Compound  Symmetry  Case  Functional  Work function [eV]
rhombohedral NaSc₆Hf₇N₁₄  R3̄  (31̄2̄4) surface plane  r2SCAN  2.0